First-principles data

formula; case; theory; remark; result
an O vacancy with added NH near the interface of amorphous HfO2 on amorphous InGa3Zn2O8; 0.2 Å into the amorphous HfO2 from interface 1; HSE06; "one site in one model; the passivant doesn't stay bonded at the defect; includes a wider rearrangement of the stack; this method missed its lab check"; transition level above valence band of amorphous InGa3Zn2O8 (+6/+5) 1.52 eV
C_O-H complex near the a-Al2O3/a-InGa3Zn2O8 interface; 5.9 Å into the amorphous InGa3Zn2O8 from interface 1; TASK; "one site in one model; the glass itself may hold the carrier; the passivant doesn't stay bonded at the defect; includes a wider rearrangement of the stack; an unsure charge correction; its depth differs with its charge; the same calculation in HSE06 missed its lab check"; transition level above valence band of amorphous InGa3Zn2O8 (+7/+5) 2.18 eV